{"compound": "CsHSe", "space_group": "P4/nmm", "system": "start: HSE06", "method": "GW (G₀W₀@HSE06)", "calculated band gap [eV]": 5.0}
{"compound": "AuLu₂O₂F₃", "space_group": "C2/m, No. 12", "method": "hybrid DFT (HSE06)", "calculated band gap [eV]": 4.6}
{"compound": "NaGe₂N₃", "space_group": "Imm2, No. 44", "method": "DD-r2SCANH with spin-orbit coupling", "calculated band gap [eV]": 3.1}
{"compound": "HgCl", "space_group": "Fdd2", "measured": "HgCl (I4/mmm): band gap 3.5 eV", "method": "r2SCAN+rVV10", "calculated band gap [eV]": 2.9}
{"compound": "rubidium tetraiodozincate", "space_group": "P2₁/m, No. 11", "method": "HSEsol", "calculated band gap [eV]": 4.2}
{"compound": "Ba3GaSiH5", "space_group": "R3m", "method": "DFT (r2SCAN)", "calculated band gap [eV]": 0.8}
{"compound": "Cr₃CsO₈", "space_group": "P3̄m1, No. 164", "method": "hybrid DFT (HSE06)", "calculated band gap [eV]": 3.1}
{"compound": "scheelite-type lead(II) tungstate", "measured": "band gap 3.9 eV (scheelite)", "method": "an optimally tuned hybrid with spin-orbit coupling", "calculated band gap [eV]": 4.7}
{"compound": "Ba₂C₂O", "space_group": "P3̄m1, No. 164", "method": "hybrid DFT (HSE06)", "calculated band gap [eV]": 3.9}
{"compound": "Hg₃BiSe₄Cl", "space_group": "P6₃mc, No. 186", "method": "hybrid DFT (HSE06)", "calculated band gap [eV]": 1.8}
{"compound": "Pd₃Gd₇", "space_group": "P6₃mc, No. 186", "method": "DFT (r2SCAN)", "calculated band gap [eV]": 0.0}
{"compound": "SnBa₅Br₆", "space_group": "C2/m, No. 12", "method": "hybrid DFT (HSE06)", "calculated band gap [eV]": 0.7}
{"compound": "K₂SiAs₂", "space_group": "Ibam, No. 72", "method": "DFT (PBE)", "calculated band gap [eV]": 1.0}
{"compound": "ReB", "space_group": "Pmma", "method": "DFT (PBE)", "calculated band gap [eV]": 0.0}
{"compound": "Ag2PdBr6", "space_group": "C2/m", "method": "hybrid DFT (HSE06)", "calculated band gap [eV]": 0.5}
{"compound": "Rb₂P₃", "space_group": "Fmmm, No. 69", "method": "DFT (r2SCAN)", "calculated band gap [eV]": 1.0}
{"compound": "potassium metazirconate", "space_group": "C2/m, No. 12", "system": "start: r²SCAN", "method": "GW (G₀W₀@r2SCAN)", "calculated band gap [eV]": 6.5}
{"compound": "Li₅Na₂O₂Cl₃", "space_group": "I4/mmm, No. 139", "method": "hybrid DFT (HSE06)", "calculated band gap [eV]": 5.6}
{"compound": "CeLa₂O₅", "space_group": "P2₁/m, No. 11", "method": "hybrid DFT (HSE06)", "calculated band gap [eV]": 3.6}
{"compound": "BaSi6ON8", "space_group": "Imm2", "method": "hybrid DFT (HSE06)", "calculated band gap [eV]": 5.6}
{"compound": "Zn₂B₂O₅", "space_group": "P1̄, No. 2", "method": "DFT (r2SCAN)", "calculated band gap [eV]": 4.4}
{"compound": "MgLi₂F₄", "space_group": "R3m, No. 160", "method": "DD-r2SCANH", "calculated band gap [eV]": 13.4}
{"compound": "rubidium permanganate", "space_group": "I4₁/a, No. 88", "system": "start: HSE06", "method": "GW (G₀W₀@HSE06)", "calculated band gap [eV]": 5.2}
{"compound": "YbCs₂Cl₄", "space_group": "I4/mmm, No. 139", "method": "hybrid DFT (HSE06)", "calculated band gap [eV]": 2.8}